{"formula": "F2 N2 Si1 Zr1", "case": "(010)-oriented film, thickness: approx. 7 Å, indexing: ordered cell, substitution: Br for outermost F", "xc": "HSE06@PBE", "electron affinity (EA) [eV]": 2.34}
{"formula": "Ge1 O6 Ti2 (001)", "sg": "C2", "case": "slab thickness = 5.9 Å", "xc": "DFT (PBEsol)", "E_vac − E_VBM [eV]": 6.96}